First-principles data

alpha-quartz silicon(IV) oxide (space group P3221, trigonal), substitutional carbon impurity at the oxygen site, charge 0, spin 1, about C1 symmetry, nucleus: O with 2 Si at 1.61 to 1.62 Å, 2.78 Å from the atom with the most spin
functional: PBEsol on HSE06 geometries
isotropic ¹⁷O hyperfine coupling a: -7.17 MHz
axial ¹⁷O hyperfine coupling b (A∥ = a + 2b): -3.18 MHz
quadrupole coupling eQVzz/h of ¹⁷O: -4.85 MHz
net spin on the atom (in its Voronoi cell): 0.045 electrons

4H-SiC (space group P63mc), As on Si's site next to O on C's site, 4H polytype, charge +2, spin 1/2, on the hexagonal site of C and the quasi-cubic site of Si, about Cs symmetry, nucleus: O with 3 Si at 1.84 to 1.85 Å, part of the defect, 2.56 Å from the atom with the most spin
functional: DD-PBE0 on HSE06 geometries
isotropic ¹⁷O hyperfine coupling a: -107 MHz
axial ¹⁷O hyperfine coupling b (A∥ = a + 2b): -13.9 MHz
quadrupole coupling eQVzz/h of ¹⁷O: 5.93 MHz
net spin on the atom (in its Voronoi cell): 0.109 electrons